Calculated properties

At the r2SCAN+D3(BJ) level, rhombohedral As shows a softest optical mode frequency at q = 0 (negative if unstable) of 188.0 cm⁻¹.

According to r²SCAN, La3As2Bi (P-3m1) has a volume per atom of 32.0 Å³ per atom.

According to PET-OMat-S (machine-learned potential), Hf4AuSnN2 (P-6m2, hexagonal) has a volume per atom of 16.4 Å³ per atom.

At the r²SCAN level, ZrVGa (P4/nmm) shows a ρ of 6.824 g/cc, an average nearest-neighbor distance ⟨d_NN⟩ of 2.670 Å, an a-axis lattice constant of 3.741 Å, a length of lattice vector c of 7.367 Å and an average distance from the Ga site to its 9 nearest neighbors of 2.715 Å.

According to r²SCAN, YSc2AlN4 (Pm) has a hole conductivity effective mass (directional harmonic mean) of 0.604 m_0.

At the r²SCAN level, Sc2InAlN4 (C2/m, monoclinic) (-1.6% uniaxial strain along [100]) shows an a-axis lattice constant of 10.14 Å, a lattice constant b of 3.165 Å, a length of lattice vector c of 5.514 Å, a ρ of 5.485 g/cc, an average nearest-neighbor distance ⟨d_NN⟩ of 2.162 Å and a d_min(Sc–first shell) of 2.170 Å.

At the r2SCAN+rVV10 level, Sc2STeSe (P2/m, monoclinic) shows a softest optical mode frequency at q = 0 (negative if unstable) of 59.97 cm⁻¹.

At the r²SCAN level, Zr2InN (R-3m, rhombohedral) shows a volume per atom of 17.5 Å³ per atom.